First-principles data

compound & symmetry & system & method & energy relative to the unstrained structure [meV/atom] & mean biaxial stress (tension positive) [GPa] \\
\hline
K2ClBr & R-3m & +1.5% biaxial strain in the (0001) plane & PBE & 1.123 & 0.338 \\